Simulation summary

formula & symmetry & functional & result \\
\hline
TiCoIrSn & F-43m & r2SCAN & atomic volume 15 Å^3/atom \\
Ca3Pd7Al2 & R-3m & r2SCAN & elastic tensor component C11 166 GPa; elastic tensor component C12 71.5 GPa; elastic tensor component C13 68.2 GPa; elastic tensor component C33 182 GPa; elastic tensor component C44 34.8 GPa; elastic tensor component C14 10.1 GPa \\